First-principles data

formula & space group & method & magnetic moment [μB per atom] \\
\hline
patronite vanadium tetrasulfide & C2/c & r²SCAN+rVV10 & 0.00 \\